Compound & Symmetry & Case & Functional & Remark & Result \\
\hline
tetragonal ZrIrIn₅ & P4/mmm, tetragonal & - & vdW-DF-cx & - & electronic density of states near the Fermi level (within about 0.4 eV) 0.450 states/eV per atom \\
rhombohedral Sn₂Ge₃Se₂Te₃ & R3m, rhombohedral & - & HISS & - & calculated minimum direct band gap 0.837 eV; m_h* (harmonic average over directions) 0.317 m_0 \\
tetragonal UCoP₂(1 0 0) slab & P4/nmm, tetragonal & 5.5 Å slab & PBEsol & - & mean nearest-neighbour distance 2.394 angstrom; z_max − z_min of the slab's atomic positions 3.760 angstrom; separation of the closest pair of atoms 2.146 angstrom \\
Mg3Pd & P63/mmc & (11-20) surface, 11.5 Å film & SCAN+rVV10 & doubtful & electronic density of states near the Fermi level (within about 0.2 eV) 0.507 states/eV per atom \\